Simulation summary

With PET-MAD-S 1.6 (machine-learned potential), we obtain for Zr-site Ta (13-fold site) in tetragonal Zr4MoIn3 (P4/mmm) (1/16 substitution) a substitution energy of 0.26 eV.
With HSE06, we obtain for Bi-site Pb in rhombohedral NaBiZr2O6 (R3) (1/4 substitution) a substitution energy of 1.40 eV.
With HSE06, we obtain for Au-site Li in hexagonal AuInSn (P6_3mc) (1/8 substitution) a substitution energy of -0.15 eV.
Calculations on In substituting for Mg in MgLa2Ir3Ge4 (P-4m2) (1 in 4) with r2SCAN+SOC (remark: doubtful: it includes the strain energy of another functional's geometry) yield a substitution energy of 0.46 eV.
With r²SCAN, we obtain for Se-site Sb in a sheet of Sn2S3Se (1/6 substitution) a substitution energy of 2.17 eV.
With PET-OMat-S (machine-learned potential), we obtain for Si-site Ge (site 2 of 2) in rhombohedral barium disilicide (BaSi2) (R-3m) (1/16 substitution) a substitution energy of -0.11 eV.
Calculations on Cr-site Al in cubic Cr3Ge (Pm-3n) (1/24 substitution) with r²SCAN yield a substitution energy of 0.47 eV.
With rVV10, we obtain for Te-site Sb (site 1 of 2) in trigonal Hf4SnSe8Te2 (P3m1) (1/6 substitution) a substitution energy of 1.35 eV.
With LDA, we obtain for Ta substituting for Hf in β-HfMo2O8 (C2/c) (1 in 4) (remark: doubtful: it includes the strain energy of another functional's geometry) a substitution energy of 2.45 eV.
Calculations on Pd-site In (next to 4 Ag, 2 Nb and 6 Pd) in tetragonal NbPd5Ag2 (I4/mmm) (1/20 substitution) with r²SCAN yield a substitution energy of -0.10 eV.
Calculations on Si-site As in tetragonal MoNi2Si2 (P4/mbm) (1/12 substitution) with r²SCAN yield a substitution energy of 1.43 eV.
With PBEsol, we obtain for Ag substituting for Zn (site 2 of 3) in Ba2Au3Zn4Sn (C222) (1 in 12) a substitution energy of 0.32 eV.
Calculations on As-site Cd in hexagonal KAs4O6Br (P6/mmm) (1/12 substitution) with optB86b-vdW (remark: doubtful: it includes the strain energy of another functional's geometry) yield a substitution energy of 2.47 eV.
With PBEsol, we obtain for Pt-site Mn in L12 PtCu3 (1/8 substitution) a substitution energy of 0.90 eV.
With MACE-MPA-0 (machine-learned potential), we obtain for Sn-site Ge (6-fold site) in monoclinic PdNiAu2Sn4 (P2/m) (1/16 substitution) a substitution energy of 0.41 eV.
With HSE06, we obtain for Te-site As in rhombohedral Pb7S6Te (R-3m) (1/4 substitution) (remark: doubtful: it includes the strain energy of another functional's geometry) a substitution energy of 1.54 eV.
With HSE06, we obtain for Ga substituting for Al in Ba2WAlO6 (Fm-3m) (1 in 4) (remark: doubtful: the cells may differ in a second way, such as a distortion that only some of them made, so their differences needn't come from the stated change) a substitution energy of 2.66 eV.
Calculations on Mo substituting for V in VSiSb (P4/nmm) (1 in 8) with optB86b-vdW (remark: doubtful: it includes the strain energy of another functional's geometry) yield a substitution energy of 0.30 eV.
Calculations on Ga-site Si in chalcopyrite copper gallium selenide (I-42d) (1/8 substitution) with PBEsol yield a substitution energy of 1.68 eV.
With LDA, we obtain for P-site As in tetragonal Ta4CoP (I422) (1/4 substitution) (remark: doubtful: it includes the strain energy of another functional's geometry) a substitution energy of 1.25 eV.
With vdW-DF-cx, we obtain for O-site Se in cubic iridium dioxide (IrO2) (Pa-3) (1/16 substitution) (remark: doubtful: it includes the strain energy of another functional's geometry) a substitution energy of 3.60 eV.
With r²SCAN, we obtain for Si-site Mg in eulytine (bismuth orthosilicate) (1/6 substitution) a substitution energy of 6.20 eV.
Calculations on Sn-site Ga (next to 11 Ag and 1 Sn) in monoclinic Ag8Sn3 (C2/m) (1/9 substitution) with PET-OMat-S (machine-learned potential) yield a substitution energy of 0.02 eV.
With LDA, we obtain for Sb substituting for Ge in Na2CdGeSe4 (I-4) (1 in 4) (remark: doubtful: it includes the strain energy of another functional's geometry) a substitution energy of 1.25 eV.
With r²SCAN, we obtain for Mn-site Zn in orthorhombic MnAu3Cu4 (Pmma) (1/4 substitution) a substitution energy of 0.02 eV.
Calculations on S-site Te (site 3 of 3) in orthorhombic Cu2HgSiS4 (Pmn2_1) (1/16 substitution) with PBEsol yield a substitution energy of 1.07 eV.
Calculations on Ga substituting for Pb (next to 4 S and 2 Se) in PbSnSSe (P2/m) (1 in 8) with PET-MAD-S 1.6 (machine-learned potential) yield a substitution energy of 0.64 eV.
Calculations on Te-site Sb (site 1 of 2) in monoclinic Li2In2STe3 (C2) (1/12 substitution) with PBEsol yield a substitution energy of 1.49 eV.
With HSE06+D3(BJ), we obtain for Bi substituting for Te (site 1 of 2) in Al2Te2BrI (Cm) (1 in 12) (remark: doubtful: it includes the strain energy of another functional's geometry) a substitution energy of 2.47 eV.
Calculations on Ru-site Ni in L12 NbRu3 (1/24 substitution) with r²SCAN yield a substitution energy of -0.20 eV.
With HSE06, we obtain for Sn-site Sb (site 4 of 4) in hexagonal Au2InSn3 (P-6m2) (1/18 substitution) (remark: doubtful: it includes the strain energy of another functional's geometry) a substitution energy of 0.17 eV.
With PET-OMat-S (machine-learned potential), we obtain for Pt-site Fe (next to 5 Se and 1 Te) in monoclinic Ti2Pt2Se7Te (Pm) (1/4 substitution) (remark: doubtful: it includes the strain energy of another functional's geometry) a substitution energy of 0.64 eV.